Calculated properties

the gas-phase dissociative electron attachment e⁻ + HfCpMe → HfCp⁻ + CH3 was studied in B2GP-PLYP-D3(BJ)//ωB97X-D3(BJ) (remark: not checked against measurements; spin-contaminated), where its 0 K thermochemical threshold energy equals 2.79 eV.
The removal of one surface atom as CuF2(g) on F-adsorbed Cu(110) (θ = 2.8 F/nm², initially adsorbate-free surface) (cell area 0.72 nm²) was studied in rev-vdW-DF2//r2SCAN+rVV10 (remark: not checked against measurements; an upper bound), where its energy of removal at the most favourable site found, using surface ligands where any are needed equals 4.08 eV.
Si-site Re in quartz (SiO₂) (space group No. 154) (at the chemical-potential limit giving the lowest formation energy, Δμ(Re) = 0 eV, Δμ(Si) = -4.13 eV (elemental references)) was studied in r2SCAN with HSE06 band edges (remark: not checked against measurements), where its formation energy E_f of the defect with charge +1 for a Fermi level at the top of the valence band equals -0.27 eV, its formation energy E_f of the defect with charge 0 for a Fermi level at the top of the valence band equals 3.63 eV, its formation energy E_f of the defect with charge -1 for a Fermi level at the top of the valence band equals 9.44 eV, its formation energy E_f of the defect with charge -2 for a Fermi level at the top of the valence band equals 15.93 eV and its formation energy with the Fermi level at midgap equals 3.63 eV.
near-interface O vacancy in Si₄O₅N₂/Si(001) (distance to interface 1 = 0.6 Å, in a-Si₄O₅N₂, Si coordination number 2) was studied in HSE06 (remark: one site in one model; one charge is only metastable; this method missed its lab check), where its Et − Ev (0/-1), Si equals 1.62 eV, its thermodynamic transition level (0/-1), energy below the conduction band minimum of Si equals -0.49 eV, its 0/-1 trap level above the valence band edge of amorphous Si₄O₅N₂ equals 4.09 eV, its energy from the 0/-1 transition level up to the amorphous Si₄O₅N₂ CBM equals 1.91 eV, its Et − Ev (-1/-2), Si equals 1.94 eV and its thermodynamic transition level (-1/-2), energy below the conduction band minimum of Si equals -0.81 eV.
An O atom (bonded to 1 In, 1 Ga and 1 Zn at 1.83 to 2.18 Å) in amorphous InGaZnO4 (defect-free, quenched sample 1) was studied in HSE06 on r2SCAN geometries (remark: such values missed their lab check; a learned potential made the glass), where its ¹⁷O quadrupolar coupling constant C_Q equals 2.87 MHz.
Within HISS, H_i near the SiO₂/Si(001) interface in model 2 (0.4 Å into the Si from interface 2, bonded to 2 Si at charge +1, bonded to 1 Si at charge -1) (remark: one site in one model; shallow levels aren't counted; its depth differs with its charge) is found to have an equilibrium charge state at EF = E_VBM of Si of 1 e and a defect charge state with the Fermi level at the Si conduction band edge of -1 e.
Au on N's site in Ta2N (space group P-31m) (the lowest of the inequivalent sites, rich limits set by the pure elements or spontaneous vacancies, ignoring other compounds) was studied in r2SCAN (remark: not checked against measurements), where its dissolution energy of Au from bulk Au (Ta-rich) equals 5.78 eV and its dissolution energy of Au from bulk Au (N-rich) equals 8.87 eV.
an isolated slab with 5 metal-atom layers built from bulk P42/nmc ZrO₂ in the (101) orientation (1 oxygen per 45 Å² of each face exchanged for 2 chlorine apiece, indices for lattice parameters 3.6, 3.6 and 5.2 Å) was studied in r2SCAN on r2SCAN+rVV10 geometries (remark: not checked against measurements), where its surface formation energy (mean of both faces, relative to the crystal and free HCl and H2O at 0 K) equals 0.5 J/m², its excess energy over the bulk monoclinic (P21/c) polymorph and free HCl and H₂O molecules at 0 K equals 224.8 meV per cation, its energy of the parent bulk crystal relative to the bulk monoclinic (P21/c) phase equals 79.8 meV per cation, its oxygen-to-chlorine substitution energy of the bare film per O replaced by 2 Cl (reactant HCl, byproduct H₂O, negative if favorable) equals -2.065 eV and its absolute difference in E_vac between the top and bottom surfaces equals 0.00 eV.
A Zn atom (neighbours O at 1.93, 1.94 and 2.23 Å; nearest metal Zn at 2.61 Å; 1.74 Å from the defect) with the most spin in its sphere at an O vacancy (charge +1; the missing O was bonded to 1 In, 1 Ga and 2 Zn; nearest metals Zn at 1.7 Å, Zn at 2.0 Å, In at 2.3 Å, Ga at 2.9 Å and Ga at 3.7 Å) in a-InGaZnO (In:Ga:Zn = 1:1:2) was studied in HSE06 on r2SCAN geometries (remark: a learned potential made the glass; this form is never the stable one in HSE06), where its s contribution to the local spin moment in the PAW sphere equals 0.084 electrons, its spin-up minus spin-down p occupancy of the atom's PAW sphere equals 0.066 electrons and its local d spin magnetization in the PAW sphere equals 0.005 electrons.
Within HSE06 on r2SCAN geometries, an O atom (bonded to 3 In; 3.06 Å from the defect) at an O vacancy (charge +2; the missing O was bonded to 1 In and 2 Zn; nearest metals In at 2.4 Å, Zn at 2.4 Å, Zn at 2.7 Å, In at 3.6 Å and In at 3.7 Å) in non-crystalline In-Zn oxide of metal composition In:Zn = 5:1 (remark: such values missed their lab check; a learned potential made the glass) is found to have a ¹⁷O quadrupolar coupling constant C_Q of 5.87 MHz.
The 15 non-hydroxyl O atoms (those within 4 Å of the defect) at interstitial H (charge +1; as a hydroxyl; nearest metals Ga at 2.4 Å, In at 2.7 Å, Ga at 2.8 Å, In at 2.9 Å and In at 3.1 Å) in non-crystalline In-Ga oxide of metal composition In:Ga = 1:1 was studied in r2SCAN (remark: not checked against measurements; a learned potential made the glass; includes a lasting rearrangement of the glass; without the cell's charged background, about 0.2 eV higher per unit of positive charge), where its mean initial-state ΔEB(O 1s) relative to the same atoms with no defect equals 0.15 eV.
Within HSE06 on r2SCAN geometries, an added Y atom in a-SiN:H (H content 20 at.%) (charge 0 e, most stable site in each amorphous cell, cell-averaged) (remark: not checked against measurements; the glass is a bond-switching model; the guest binds to a flaw of the glass in some cells) is found to have a solution energy relative to a free Y atom of -4.68 eV.
missing O atom near the interface of amorphous Al₂O₃ with amorphous InGaZn₄O₇ (0.2 Å into the a-InGaZn₄O₇ from interface 2) was studied in HISS (remark: one site in one model; shallow levels aren't counted; a lower structure may be missing), where its stable defect charge at EF − EV = 0, with EV that of a-InGaZn₄O₇ equals 2 e and its stable charge state with the Fermi level at the conduction band minimum of a-InGaZn₄O₇ equals 0.00 e.
Within r2SCAN-D4//PBE0-D3(BJ), the gas-phase reaction SiH3(OMe) → SiH2 + MeOH (remark: not checked against measurements; the saddle lies below the separated products) is found to have a single-step barrier height in enthalpy at 298 K of 300.2 kJ mol⁻¹.
Within r2SCAN, interstitial H in amorphous In-Ga-Zn oxide (In:Ga:Zn = 5:1:3) (charge +1, as a hydroxyl whose O is bonded to In at 2.17 Å, In at 2.19 Å, In at 2.41 Å, with the next O 1.5 Å from H) (remark: a learned potential made the glass; this method's wavenumbers just missed their lab check) is found to have a harmonic vibrational frequency of the O-H stretch of 2619 cm^-1, a length of the O–H bond of 1.020 Å and a Bader charge on H of 0.63 e.
Mo-site Ba in molybdenite (MoS₂) (space group No. 194) was studied in HSE06 (remark: not converged with the cell's size), where its acceptor level (0/−) above Ev equals 0.17 eV and its acceptor level (0/−) below Ec equals 1.28 eV.
Within HSE06-D3(BJ)//r2SCAN+rVV10, the reaction AsH3(g) → AsH2* + H* (dissociative adsorption) at neighbouring atoms of two dimers in one row (bare Si and bare Si) on clean Si(001)-(2×1) surface (surface supercell of 2.36 nm²) (remark: not checked against measurements) is found to have an adsorption energy before reaction, E(adsorbed) − E(separated) of -1.20 eV.
Within r2SCAN + dilute-defect thermodynamics, a Si monovacancy in cubic RhSi (space group No. 198) (remark: this method missed its lab check on diffusion in compounds) is found to have an apparent defect formation energy at 300 °C, stoichiometric composition of 1.14 eV, an E_f^eff (300 °C, 0.2 at.% excess Rh) of 0.06 eV and an E_f^eff (300 °C, 0.2 at.% excess Si) of 2.27 eV.
Within CCSD(T)//ωB97X-D3(BJ), the gas-phase DI channel e⁻ + InHCl₂ → 2e⁻ + InCl₂⁺ + H (remark: not checked against measurements) is found to have a 0 K thermochemical threshold energy of 11.00 eV.
a single In-for-Ni substitution 0.3 Å under the mixed Ni–Si termination of NiSi(111) (unit cell with b < a < c, In leaves the site during geometry optimization) was studied in BEEF-vdW on rescaled rev-vdW-DF2 geometries (remark: the same calculation in rev-vdW-DF2 missed its lab check on pure metals; metastable, as the impurity lies lower away from the site), where its incorporation energy of In in place of Ni (In supplied by gaseous InH₃ minus 3/2 H₂, removed atom added to the ferromagnetic Ni crystal) equals -1.18 eV.
atomic Br adsorbed on Si-terminated NbSi2(10-12) was studied in optB88-vdW//rev-vdW-DF2 (remark: the same calculation in rev-vdW-DF2 missed its lab check on binding energies), where its adsorption free energy in the harmonic approximation at 200 °C and 10 Pa equals -2.22 eV, its adsorption free energy in the harmonic approximation at 300 °C and 10 Pa equals -2.01 eV and its adsorption free energy in the harmonic approximation at 400 °C and 10 Pa equals -1.80 eV.
the gas-phase reaction SiH3OH → SiH2OH + H was studied in a collision-limit estimate on ωB97M-V//PBE0-D3(BJ) with Lindemann falloff (remark: not checked against measurements), where its log10(k_max / s⁻¹) at 300 °C in 100 Pa N₂, with k_max an upper bound on the rate constant equals -19.6.
Within HSE06-D3(BJ)//r2SCAN+rVV10, the ligand transfer F* + Si(CH3)4 → CH3* + SiF(CH3)3, which hands CH3 to a top Hf atom (originally bonded to 5 F and 3 O) on fluorinated m-HfO₂(1̄11) with 18.3 F/nm² (cell area 1.31 nm²) (remark: not checked against measurements; other bonds change too; the starting site has a lower form; the surface is metastable, as it has a lower form) is found to have a ΔE from separated reactants to adsorbed products, prior to desorption of 0.16 eV.
Within r2SCAN, AlN (wurtzite), Hf content 6.25% of cation sites, compensating cation vacancies 2.08% of cation sites ((0001) film, -2% biaxial strain, one Al₄₄Hf₃N₄₈ SQS, single-domain) (remark: not checked against measurements) is found to have a C11 of 402 GPa, a C12 of 165 GPa, a C13 of 112 GPa, a C33 of 385 GPa and a C44 of 102 GPa.